With r²SCAN+rVV10, we obtain for the reaction O-H* + HfCpCl3 → O-HfCl3* + CpH (HfCpCl3 = trichloro(cyclopentadienyl)hafnium) on amorphous HfO2 with 6.7 OH per nm² (1.19 nm² cell) (remark: one patch of a glass that a learned potential made) a H–C separation at the saddle point for the bond that forms of 1.31 Å, a Hf–O separation at the saddle point for the bond that forms of 1.98 Å, a d$_{TS}$(O–H) of the bond cleaved in the reaction of 1.35 Å, a Hf-C interatomic distance at the TS geometry (min. of 5 bonds broken in the reaction) of 2.64 Å, a longest hafnium–carbon distance in the transition state among the 5 such bonds broken in the reaction of 3.49 Å and a lower bound on the imaginary frequency of the transition state of 964 cm^-1.